When a single W adatom on Ta(110) with Sn in a quarter of its top layer is calculated with r2SCAN+rVV10 (remark: the added element's arrangement is assumed), the distance to the closest Ta atom at the energetically most favorable site is 2.43 angstrom, the adatom z coordinate at its ground-state site, with the clean surface's topmost atom at z = 0 is 1.13 angstrom, the Bader charge at the lowest-energy site is -0.56 e and the Hirshfeld spin moment (absolute value) of the adsorbed atom at its global-minimum adsorption site is 0.00 μB.